Simulation summary

Crystal  Space group  Case  Theory  Remark  Result
the reaction CH2CN* → CHCN* + H* on Al-terminated RuAl(100)  -  -  RPBE//rev-vdW-DF2  not checked against measurements  reaction energy at infinite separation of the adsorbed species 0.16 eV
Au_W substitutional defect in amorphous W2N  -  arithmetic mean over sites  RPBE on r2SCAN geometries  not checked against measurements; a learned potential made the glass  E_sub with μ_Au and μ_W set to the bulk elements 0.72 eV
ionizing collision of an electron with a free In(O)H molecule producing InO + H⁺ + 2e  -  -  CCSD(T)//ωB97X-D3(BJ)  not checked against measurements  reaction threshold energy from thermochemistry at 0 K 16.19 eV
bare β-Si3N4(0001)  -  C atom (in C3H8N; bonded to 3 H and N) of the adsorbed product of the step Hf(NEtMe)4 → Hf(NEtMe)3* + NEtMe*, coverage 0.67 per nm²  r2SCAN+rVV10  the surface is metastable, as it has a lower form; the product may have lower forms  d_min(C–H) 1.09 Å; maximum bond distance r_max(C–H) 1.10 Å; r(C-N) 1.45 Å; height relative to the topmost heavy atom of the surface before adsorption 1.9 Å
gaseous SnMe2(NMe2)  -  name: (dimethylamido)dimethyltin  ωB97M-V without VV10//ωB97X-D3(BJ)  not checked against measurements  isotropic static electronic polarizability 17.0 Å³
gas-phase oxidative addition Ru(Me-amd)2(CO) + NH3 → RuH(Me-amd)2(NH2)(CO)  -  Me-amd: N,N'-dimethylacetamidinate  transition-state theory with Eckart tunneling on PBE0-D3(BJ)//ωB97X-D3(BJ)  the same calculation in ωB97M-V missed its lab check on rates; may be far slower at low pressure  log₁₀ of the rate coefficient in cm³ molecule⁻¹ s⁻¹ at 100 °C in the high-pressure limit -27.5; log₁₀ of the rate coefficient in cm³ molecule⁻¹ s⁻¹ at 200 °C in the high-pressure limit -24.7; log₁₀ of the rate coefficient in cm³ molecule⁻¹ s⁻¹ at 300 °C in the high-pressure limit -22.7; log₁₀ of the rate coefficient in cm³ molecule⁻¹ s⁻¹ at 400 °C in the high-pressure limit -21.3
In-Ga-Zn oxide (amorphous, 1:3:6 metal atomic ratio)  -  O atom (bonded to 2 Ga and 1 Zn; 2.86 Å from the defect) at an O vacancy holding two H (charge +2; as one H on metal and a hydroxyl; the missing O was bonded to 1 Ga and 3 Zn; nearest metals Ga at 1.7 Å, Zn at 2.0 Å, Zn at 2.1 Å, Zn at 2.4 Å and Ga at 3.3 Å)  r2SCAN  not checked against measurements; a learned potential made the glass; includes a lasting rearrangement of the glass; without the cell's charged background, about 0.2 eV higher per unit of positive charge; with the core hole its sign may differ  O 1s binding energy shift without final-state effects, relative to the O average in the defect-free film 0.18 eV; ΔEB(O 1s, initial state) with respect to the same site in the defect-free cell -0.09 eV
[BiF4(H2O)]⁻(aq)  -  distorted square pyramid, spin multiplicity 1  B3LYP-D4/C-PCM with no outer waters  -  internuclear distance between the most positively charged H and the O bonded to it 0.971 Å; zero-point vibrational energy (ZPVE) 73.9 kJ/mol; Bi coordination number 5
the gas-phase dissociative ionization e⁻ + Zr(vinyl)Cl3 → Zr(vinyl)Cl2 + Cl⁺ + 2 e⁻  -  -  r2SCAN-D4//ωB97X-D3(BJ)  not checked against measurements  reaction threshold energy from thermochemistry at 0 K 17.96 eV
surface reaction NbCl5_ads + H_ads → NbCl4_ads + HCl_ads on Si-terminated NbSi2(10-12)  -  -  harmonic transition-state theory on RPBE//rev-vdW-DF2  a lower path, on which other bonds change too, may exist  log10 k_fwd (s⁻¹ per site, unit coverages) at 200 °C -9.7; log10 k_fwd (s⁻¹ per site, unit coverages) at 300 °C -5.6; log10 k_fwd (s⁻¹ per site, unit coverages) at 400 °C -2.7; lg(k_rev/s⁻¹) at 300 °C, site-normalised, unit coverages -1.9
AlRh  Pm-3m, cubic  isolated 0.74 nm thick (100) slab, conduction along [011] at 300 K, 5 layers of atoms, each face ending in aluminum  PBEsol on rescaled r2SCAN geometries  not checked against measurements; functionals differ widely on its moments  conductance per unit width in the ballistic limit 7.04 G₀/nm; Sharvin conductance per unit area 0.734 ×10¹⁵ S/m²; ballistic G/A as a fraction of the bulk value 1.74; ratio of electrical conductivity to that of the bulk for a common constant relaxation time 0.916
Si(100)-(2×1), with one H on each dimer atom  -  reaction PH3 → PH2* + H* (opening one of the surface's Si-Si bonds), 1.18 nm² cell  ωB97M-V//r2SCAN+rVV10  not checked against measurements  E(adsorbed products) − E(separated reactants) -0.38 eV
a-SiO2 with an OH site density of 4.1 sites/nm²  -  reaction O-H* + Ru(acac)2(CO)2 → O-Ru(acac)(CO)2* + Hacac (Ru(acac)2(CO)2 = bis(acetylacetonato)dicarbonylruthenium) at a full inhibitor layer of bis(dimethylamino)dimethylsilane (bound by SiMe2(NMe2)2 + H* → SiC4H12N* + C2H7N; 2.1 per nm²), less one molecule per cell,, simulation cell cross-section 1.45 nm²  r2SCAN+rVV10  one patch of a glass that a learned potential made; the reference layer relaxed to a lower form; the slab has a lower form  shorter of the two H-O distances involved in the reaction at the transition state 1.03 Å; longer forming-or-breaking H-O distance at the TS 1.45 Å; shortest reacting Ru–O distance at the TS (of 3) 2.06 Å; longest reacting Ru–O bond distance in the transition-state structure, of 3 2.96 Å
Pca21-phase HfO2 with W on 6.25% and vacancies on 3.12% of the cation sites, the vacancies compensating the dopant charge  -  stress-free, one Hf29W2O64 SQS, homogeneous ferroelectric reversal along the tetragonal-mediated path  PBEsol  the same calculation in r2SCAN+rVV10 missed its lab check; the tetragonal structure is distorted; real films switch at far lower fields  homogeneous-switching coercive field from the path's steepest slope, forward 13.7 MV/cm; intrinsic coercive field for backward switching, from the steepest slope of the energy path 13.3 MV/cm
isolated neutral H–Sc atom pair  -  lowest electronic state found, relative to the separated-atom limit  scalar-relativistic PBE0  not checked against measurements  pair potential V(r) at r = 0.25 Å 362.7 eV; pair potential V(r) at r = 0.3 Å 252.4 eV; pair potential V(r) at r = 0.35 Å 179.2 eV; pair potential V(r) at r = 0.4 Å 129.0 eV; pair potential V(r) at r = 0.45 Å 94.17 eV; pair potential V(r) at r = 0.5 Å 69.64 eV
monoclinic HfO2  -  interstitial nickel atom, q = +2  HSE06  -  minimum principal value of the onsite force-constant tensor Φii of the nickel atom 11.1 eV/Å²; intermediate principal on-site spring constant k_mid of nickel 35.0 eV/Å²; on-site IFC of Ni (stiffest axis) 38.2 eV/Å²
dissociative (e,2e) ionization of gas-phase Hf(NH3) to NH3⁺ and neutral Hf  -  -  B2GP-PLYP-D3(BJ)//ωB97X-D3(BJ)  not checked against measurements; an atom's spin-orbit lowering may be too small  reaction threshold energy from thermochemistry at 0 K 10.65 eV
clean Si0.5Ge0.5(001)-(2×1) with ain-plane = a_Si (ε = −2.0%)  -  reaction PH3(g) → PH2* + H* (dissociative adsorption) at the two atoms of one dimer (bare Ge and bare Ge), periodic surface cell, 2.36 nm²  RPBE//r2SCAN+rVV10  not checked against measurements; one random arrangement of the alloy  reaction energy from separated reactants to product -0.80 eV
CaF2  Fm-3m, cubic  oxygen-vacancy pair (O_F–Vac_F), 0 charge state, C_2v configuration  r2SCAN  -  average distance between the defect O atom and 4 neighboring Ca atoms 2.243 Å; net spin magnetic moment 0 μ_B
a-HfO2/a-SiO2 interface with a nearby oxygen vacancy  -  2.7 Å into the amorphous HfO2 from interface 1, total charge +2, reaction: H in the O vacancy + H on a nearby anion → the vacancy + H2  r2SCAN  one path at one site in one model; only H's modes are counted; not checked against measurements  forward-barrier shift from zero-point motion with hydrogen -0.142 eV; zero-point energy correction to the forward activation energy, with deuterium -0.100 eV; zero-point vibrational energy correction to the reverse activation barrier, ordinary hydrogen (¹H) -0.086 eV; ZPVE correction to the reverse reaction barrier with D -0.061 eV; reaction-energy shift from zero-point motion for ¹H -0.056 eV; reaction ZPE change, products minus reactants, with D -0.039 eV
rutile SnO2  -  interstitial lithium atom  DD-RSH-CAM  -  shortest Li–O bond length, q = +1 1.84 Å
gaseous SbH(tBu)  -  name: (tert-butyl)hydridoantimony  ωB97M-V//ωB97X-D3(BJ)  not checked against measurements  IE_ad (rearranged cation structure) 7.52 eV
gas-phase reaction Co(MeCp)(cod) + NH3 → Co(NH2)(cod) + MeCpH  -  cod: 1,5-cyclooctadiene  CCSD(T)//PBE0-D3(BJ)  not checked against measurements; the saddle lies below the separated products; the products need a change of spin; the barrier from the reactants' complex may be much higher  apparent enthalpy barrier of the single step at 298 K, relative to infinitely separated reactants 227.5 kJ/mol
LaCl3 surface with (10-10) orientation  -  reaction La* + 3 Cl* + 2 CO(g) → La vacancy + LaCl3(CO)2(g) at a top La atom (originally bonded to 8 Cl), 1.96 nm^2 surface supercell  r2SCAN+rVV10  not checked against measurements  overall reaction energy, normalized per atom removed 3.99 eV
B segregated interstitially to the Σ9 (114)[1-10] STGB in bcc Mo  -  coverage of 1 B per 0.21 nm² of grain boundary, strained in tension perpendicular to the boundary at 0 K without Poisson contraction, 36-site bicrystal supercell with a smallest lateral dimension of 4.5 Å and boundaries separated by 14 Å  r2SCAN  -  mean lateral stress (at the highest normal stress, tension positive) 24.2 GPa; shear stress on the boundary plane (at the highest normal stress) 0.0 GPa
isolated neutral Ne–Sn atom pair  -  lowest electronic state found, relative to the separated-atom limit  scalar-relativistic ωB97M-V  not checked against measurements  pair potential V(r) at r = 1.1 Å 55.80 eV; pair potential V(r) at r = 1.2 Å 35.00 eV; pair potential V(r) at r = 1.3 Å 22.14 eV; pair potential V(r) at r = 1.4 Å 14.17 eV; pair potential V(r) at r = 1.5 Å 9.184 eV; pair potential V(r) at r = 1.6 Å 6.028 eV
amorphous In-Ga-Zn oxide (In:Ga:Zn = 2:2:1)  -  In atom (bonded to 5 O and 1 H; to 5 O without the defect; 2.00 Å from the defect) at interstitial H (charge -1; as H on metal; nearest metals In at 1.9 Å, In at 2.0 Å, Zn at 2.5 Å, Ga at 2.7 Å and Zn at 3.1 Å)  r2SCAN  not checked against measurements; a learned potential made the glass; usually not the lowest form at this charge; includes a lasting rearrangement of the glass; without the cell's charged background, about 0.2 eV higher per unit of positive charge; with the core hole its sign may differ  In 1s binding energy shift without final-state effects, relative to the In average in the defect-free film -0.03 eV; ΔEB(In 1s, initial state) with respect to the same site in the defect-free cell 0.20 eV
the aqueous cleavage of the Si-H bond of SiH(SiH3)2-H (a cluster model of silicon) by NH3  -  3 further explicit waters, etchant at 1 mol/L, direct path with no adduct  ωB97M-V/C-PCM//B3LYP-D4  this method missed its lab check  relative Gibbs energy of the pre-reactive complex (25 °C, separated reactants as zero) 36.1 kJ/mol; Gibbs free energy of the intermediate (bond cleaved, new group on the central atom) relative to the separated reactants at 25 °C 163.7 kJ/mol; G(product complex) − G(separated reactants) at 25 °C 23.3 kJ/mol
Pd_1 on Pt(110)  -  -  r2SCAN+rVV10  this method missed its lab check on barriers; the slab's magnetism may be an artefact  activation energy for adatom hopping along the easiest direction 0.741 eV; Ea for hopping along the second-fastest diffusion direction 1.435 eV; activation energy for adatom exchange with a surface atom 0.871 eV
2H-WS2  P63/mmc  Y on W's site  DD-RSH-CAM  -  shortest Y–S bond length, q = -1 2.56 Å; Y off-site displacement, q = -1 0.02 Å; shortest Y–S bond length, q = -3 2.56 Å; Y off-site displacement, q = -3 0.01 Å
near-interface Si dangling bond backed by three O, SiO2 on Si(111)  -  within non-crystalline SiO2, 4.8 Å from interface no. 2  HISS  one site in one model; the same calculation in HSE06 missed its lab check  +1/0 CTL with respect to the VBM of Si 0.15 eV
isolated neutral Li–Tc atom pair  -  lowest electronic state found, relative to the separated-atom limit  scalar-relativistic PBE0  not checked against measurements  pair potential V(r) at r = 0.1 Å 8804.5 eV; pair potential V(r) at r = 0.125 Å 6072.3 eV; pair potential V(r) at r = 0.15 Å 4392.6 eV; pair potential V(r) at r = 0.2 Å 2566.5 eV; pair potential V(r) at r = 0.25 Å 1667.0 eV; pair potential V(r) at r = 0.3 Å 1142.4 eV